Calculated properties

| compound | space group | method | magnitude of the largest Mo magnetic moment within atomic spheres [Bohr magnetons] |
|---|---|---|---|
| cubic Fr₂AgMoCl₆ | Fm3̄m | HSE06 | 2.13 |